crystal; space group; case; functional; electron effective mass [m_0]
tetragonal Ba3ZrTi2O9; #99; uniaxial strain ε = -1.2% along [100]; DFT (PBEsol); 0.64